Calculated properties

Task: estimate the r²SCAN with half a core hole result for the O atom (of those within 4 Å) whose 1s level changes most at an O vacancy (charge 0) in amorphous ternary oxide containing indium and gallium in a mole ratio of 3 to 1 (remark: such values missed their lab check; a learned potential made the glass; some sites may ionize in a larger cell; some sites aren't minima in HSE06; some sites include a lasting rearrangement of the glass).
Answer: ⟨ΔE_centroid⟩ (O K-edge XAS, same atom with defect minus without, mean over 14 sites) -0.09 eV, lowest value over 14 sites of the oxygen K-edge X-ray absorption centroid shift, referenced to the same atom without the defect -0.43 eV, O K-edge XANES centroid shift vs. the same atom without the defect (max of 14 sites) 0.39 eV, 1σ dispersion of the change in X-ray absorption centroid position at the oxygen K edge over 14 sites 0.22 eV, mean O K-edge XAS centroid shift for the 5 sites bonded to 2 In and 1 Ga, relative to the same atom in the defect-free structure -0.02 eV and shift of the centroid of the O K-edge absorption (relative to the same atom without the defect, mean over the 4 sites where it's bonded to 3 In) -0.08 eV

Task: estimate the LAK with a full core hole on r²SCAN geometries result for the O atom (of those within 4 Å) whose 1s level changes most at an O vacancy (charge +2) in amorphous 4:2:3 indium-gallium-zinc oxide (remark: such values missed their lab check; a learned potential made the glass; some sites aren't minima in HSE06; some sites include a lasting rearrangement of the glass).
Answer: ⟨ΔE_centroid⟩ (O K-edge XAS, same atom with defect minus without, mean over 16 sites) -0.11 eV, lowest value over 16 sites of the oxygen K-edge X-ray absorption centroid shift, referenced to the same atom without the defect -0.54 eV, O K-edge XANES centroid shift vs. the same atom without the defect (max of 16 sites) 0.37 eV and 1σ dispersion of the change in X-ray absorption centroid position at the oxygen K edge over 16 sites 0.20 eV

Task: estimate the r²SCAN with a full core hole result for the O atom (of those within 4 Å) whose 1s level changes most at an O vacancy (charge +2) in amorphous 10:1:1 indium-gallium-zinc oxide (remark: such values missed their lab check; a learned potential made the glass; some sites aren't minima in HSE06; some sites include a lasting rearrangement of the glass).
Answer: ⟨ΔE_centroid⟩ (O K-edge XAS, same atom with defect minus without, mean over 16 sites) -0.16 eV, lowest value over 16 sites of the oxygen K-edge X-ray absorption centroid shift, referenced to the same atom without the defect -0.87 eV, O K-edge XANES centroid shift vs. the same atom without the defect (max of 16 sites) 0.45 eV, 1σ dispersion of the change in X-ray absorption centroid position at the oxygen K edge over 16 sites 0.33 eV, mean O K-edge XAS centroid shift for the 3 sites bonded to 3 In and 1 Zn, relative to the same atom in the defect-free structure -0.54 eV and shift of the centroid of the O K-edge absorption (relative to the same atom without the defect, mean over the 6 sites where it's bonded to 4 In) 0.00 eV

Q: What does LAK with a full core hole on r²SCAN geometries give for the O atom (of those within 4 Å) whose 1s level changes most at an O vacancy (charge 0) in amorphous In2O3 (remark: such values missed their lab check; a learned potential made the glass; most sites may ionize in a larger cell; some sites aren't minima in HSE06; some sites include a lasting rearrangement of the glass)?
A: The ⟨ΔE_centroid⟩ (O K-edge XAS, same atom with defect minus without, mean over 12 sites) is 0.00 eV, the lowest value over 12 sites of the oxygen K-edge X-ray absorption centroid shift, referenced to the same atom without the defect is -0.37 eV, the O K-edge XANES centroid shift vs. the same atom without the defect (max of 12 sites) is 0.48 eV, the 1σ dispersion of the change in X-ray absorption centroid position at the oxygen K edge over 12 sites is 0.23 eV, the shift of the centroid of the O K-edge absorption (relative to the same atom without the defect, mean over the 5 sites where it's bonded to 3 In) is -0.04 eV and the shift of the centroid of the O K-edge absorption (relative to the same atom without the defect, mean over the 7 sites where it's bonded to 4 In) is 0.03 eV.

Q: What does r²SCAN with half a core hole give for the O atom (of those within 4 Å) whose 1s level changes most at an O vacancy (charge 0) in amorphous 1:3:2 indium-gallium-zinc oxide (remark: such values missed their lab check; a learned potential made the glass)?
A: The ⟨ΔE_centroid⟩ (O K-edge XAS, same atom with defect minus without, mean over 16 sites) is -0.09 eV, the lowest value over 16 sites of the oxygen K-edge X-ray absorption centroid shift, referenced to the same atom without the defect is -0.50 eV, the O K-edge XANES centroid shift vs. the same atom without the defect (max of 16 sites) is 0.46 eV, the 1σ dispersion of the change in X-ray absorption centroid position at the oxygen K edge over 16 sites is 0.24 eV, the mean O K-edge XAS centroid shift for the 4 sites bonded to 2 Ga and 1 Zn, relative to the same atom in the defect-free structure is 0.07 eV and the mean O K-edge XAS centroid shift for the 3 sites bonded to 1 Ga and 3 Zn, relative to the same atom in the defect-free structure is -0.04 eV.

Task: estimate the r²SCAN with half a core hole result for a hydroxyl's O at interstitial H (charge +1) in amorphous ternary oxide containing indium and gallium in a mole ratio of 1 to 1 (remark: such values missed their lab check; a learned potential made the glass; some sites include a lasting rearrangement of the glass).
Answer: ⟨ΔE_centroid⟩ (O K-edge XAS, same atom with defect minus without, mean over 16 sites) 1.52 eV, lowest value over 16 sites of the oxygen K-edge X-ray absorption centroid shift, referenced to the same atom without the defect 1.15 eV, O K-edge XANES centroid shift vs. the same atom without the defect (max of 16 sites) 1.90 eV, 1σ dispersion of the change in X-ray absorption centroid position at the oxygen K edge over 16 sites 0.24 eV, shift of the centroid of the O K-edge absorption (relative to the same atom without the defect, mean over the 3 sites where it's bonded to 2 In) 1.53 eV and mean O K-edge XAS centroid shift for the 5 sites bonded to 2 In and 1 Ga, relative to the same atom in the defect-free structure 1.54 eV

Q: What does r²SCAN with a full core hole give for a hydroxyl's O at interstitial H (charge +1) in amorphous 2:1:2 indium-gallium-zinc oxide (remark: such values missed their lab check; a learned potential made the glass; some sites aren't minima in HSE06; some sites include a lasting rearrangement of the glass)?
A: The ⟨ΔE_centroid⟩ (O K-edge XAS, same atom with defect minus without, mean over 14 sites) is 0.97 eV, the lowest value over 14 sites of the oxygen K-edge X-ray absorption centroid shift, referenced to the same atom without the defect is 0.58 eV, the O K-edge XANES centroid shift vs. the same atom without the defect (max of 14 sites) is 1.45 eV, the 1σ dispersion of the change in X-ray absorption centroid position at the oxygen K edge over 14 sites is 0.24 eV, the mean O K-edge XAS centroid shift for the 3 sites bonded to 2 In and 1 Zn, relative to the same atom in the defect-free structure is 1.19 eV and the mean O K-edge XAS centroid shift for the 3 sites bonded to 1 In and 1 Zn, relative to the same atom in the defect-free structure is 0.82 eV.

Q: What does LAK with a full core hole on r²SCAN geometries give for the O atom (of those within 4 Å) whose 1s level changes most at an O vacancy (charge +2) in amorphous In-Zn oxide (In:Zn = 1:1) (remark: such values missed their lab check; a learned potential made the glass; some sites aren't minima in HSE06; some sites include a lasting rearrangement of the glass)?
A: The ⟨ΔE_centroid⟩ (O K-edge XAS, same atom with defect minus without, mean over 16 sites) is -0.03 eV, the lowest value over 16 sites of the oxygen K-edge X-ray absorption centroid shift, referenced to the same atom without the defect is -0.54 eV, the O K-edge XANES centroid shift vs. the same atom without the defect (max of 16 sites) is 0.35 eV, the 1σ dispersion of the change in X-ray absorption centroid position at the oxygen K edge over 16 sites is 0.21 eV, the mean O K-edge XAS centroid shift for the 6 sites bonded to 2 In and 2 Zn, relative to the same atom in the defect-free structure is -0.01 eV and the mean O K-edge XAS centroid shift for the 4 sites bonded to 3 In and 1 Zn, relative to the same atom in the defect-free structure is 0.01 eV.

Task: estimate the r²SCAN with a full core hole result for the O atom (of those within 4 Å) whose 1s level changes most at an O vacancy (charge 0) in low-density a-InGaZnO4 (ρ = 4.75 g/cm³) (remark: such values missed their lab check; a learned potential made the glass; some sites aren't minima in HSE06; some sites include a lasting rearrangement of the glass).
Answer: ⟨ΔE_centroid⟩ (O K-edge XAS, same atom with defect minus without, mean over 15 sites) 0.03 eV, lowest value over 15 sites of the oxygen K-edge X-ray absorption centroid shift, referenced to the same atom without the defect -0.26 eV, O K-edge XANES centroid shift vs. the same atom without the defect (max of 15 sites) 0.40 eV, 1σ dispersion of the change in X-ray absorption centroid position at the oxygen K edge over 15 sites 0.18 eV, mean O K-edge XAS centroid shift for the 3 sites bonded to 2 In and 1 Ga, relative to the same atom in the defect-free structure 0.09 eV and shift of the centroid of the O K-edge absorption (relative to the same atom without the defect, mean over the 4 sites where it's bonded to 1 In, 1 Ga and 1 Zn) -0.10 eV

Task: estimate the r²SCAN with a full core hole result for the O atom (of those within 4 Å) whose 1s level changes most at an O vacancy (charge +2) in amorphous 3:1:1 indium-gallium-zinc oxide (remark: such values missed their lab check; a learned potential made the glass; some sites aren't minima in HSE06; some sites include a lasting rearrangement of the glass).
Answer: ⟨ΔE_centroid⟩ (O K-edge XAS, same atom with defect minus without, mean over 16 sites) -0.04 eV, lowest value over 16 sites of the oxygen K-edge X-ray absorption centroid shift, referenced to the same atom without the defect -0.30 eV, O K-edge XANES centroid shift vs. the same atom without the defect (max of 16 sites) 0.21 eV, 1σ dispersion of the change in X-ray absorption centroid position at the oxygen K edge over 16 sites 0.16 eV, mean O K-edge XAS centroid shift for the 3 sites bonded to 2 In and 1 Ga, relative to the same atom in the defect-free structure -0.05 eV and shift of the centroid of the O K-edge absorption (relative to the same atom without the defect, mean over the 3 sites where it's bonded to 3 In) -0.17 eV

Q: What does r²SCAN with a full core hole give for the O atom (of those within 4 Å) whose 1s level changes most at an O vacancy (charge 0) in amorphous In-Ga-Zn oxide (In:Ga:Zn = 1:2:1) (remark: such values missed their lab check; a learned potential made the glass; some sites include a lasting rearrangement of the glass)?
A: The ⟨ΔE_centroid⟩ (O K-edge XAS, same atom with defect minus without, mean over 16 sites) is 0.00 eV, the lowest value over 16 sites of the oxygen K-edge X-ray absorption centroid shift, referenced to the same atom without the defect is -0.37 eV, the O K-edge XANES centroid shift vs. the same atom without the defect (max of 16 sites) is 0.75 eV, the 1σ dispersion of the change in X-ray absorption centroid position at the oxygen K edge over 16 sites is 0.26 eV, the mean O K-edge XAS centroid shift for the 4 sites bonded to 2 Ga and 1 Zn, relative to the same atom in the defect-free structure is -0.12 eV and the shift of the centroid of the O K-edge absorption (relative to the same atom without the defect, mean over the 4 sites where it's bonded to 1 In, 1 Ga and 1 Zn) is 0.25 eV.

Task: estimate the r²SCAN with a full core hole result for the O atom (of those within 4 Å) whose 1s level changes most at an O vacancy (charge 0) in amorphous 1:3:6 indium-gallium-zinc oxide (remark: such values missed their lab check; a learned potential made the glass; some sites may ionize in a larger cell; some sites include a lasting rearrangement of the glass).
Answer: ⟨ΔE_centroid⟩ (O K-edge XAS, same atom with defect minus without, mean over 17 sites) -0.03 eV, lowest value over 17 sites of the oxygen K-edge X-ray absorption centroid shift, referenced to the same atom without the defect -0.24 eV, O K-edge XANES centroid shift vs. the same atom without the defect (max of 17 sites) 0.25 eV, 1σ dispersion of the change in X-ray absorption centroid position at the oxygen K edge over 17 sites 0.14 eV, mean O K-edge XAS centroid shift for the 3 sites bonded to 2 Ga and 1 Zn, relative to the same atom in the defect-free structure -0.01 eV and mean O K-edge XAS centroid shift for the 6 sites bonded to 1 Ga and 3 Zn, relative to the same atom in the defect-free structure -0.05 eV

Q: What does r²SCAN with a full core hole give for the O atom (of those within 4 Å) whose 1s level changes most at an O vacancy (charge +2) in amorphous 1:1:4 indium-gallium-zinc oxide (remark: such values missed their lab check; a learned potential made the glass; some sites include a lasting rearrangement of the glass)?
A: The ⟨ΔE_centroid⟩ (O K-edge XAS, same atom with defect minus without, mean over 16 sites) is -0.16 eV, the lowest value over 16 sites of the oxygen K-edge X-ray absorption centroid shift, referenced to the same atom without the defect is -0.81 eV, the O K-edge XANES centroid shift vs. the same atom without the defect (max of 16 sites) is 0.20 eV, the 1σ dispersion of the change in X-ray absorption centroid position at the oxygen K edge over 16 sites is 0.27 eV, the shift of the centroid of the O K-edge absorption (relative to the same atom without the defect, mean over the 4 sites where it's bonded to 1 In, 1 Ga and 1 Zn) is -0.02 eV and the shift of the centroid of the O K-edge absorption (relative to the same atom without the defect, mean over the 3 sites where it's bonded to 4 Zn) is -0.10 eV.

Task: estimate the LAK with a full core hole on r²SCAN geometries result for a hydroxyl's O at interstitial H (charge +1) in amorphous 2:1:1 indium-gallium-zinc oxide (remark: such values missed their lab check; a learned potential made the glass; some sites aren't minima in HSE06; some sites include a lasting rearrangement of the glass).
Answer: ⟨ΔE_centroid⟩ (O K-edge XAS, same atom with defect minus without, mean over 16 sites) 1.02 eV, lowest value over 16 sites of the oxygen K-edge X-ray absorption centroid shift, referenced to the same atom without the defect 0.75 eV, O K-edge XANES centroid shift vs. the same atom without the defect (max of 16 sites) 1.32 eV and 1σ dispersion of the change in X-ray absorption centroid position at the oxygen K edge over 16 sites 0.16 eV